First-principles data

[DFT-PBEsol] Mg3SSe2 (P-3m1): mean electron mass = 0.30 electron masses
[rev-vdW-DF2] SnCdO2 (Aem2): mean electron mass = 1.41 electron masses
[WC] HfZr3O8 (Amm2): mean electron mass = 0.82 electron masses
[DFT-PBE] KAuSeO6 (P312) (remark: doubtful): mean electron mass = 2.93 electron masses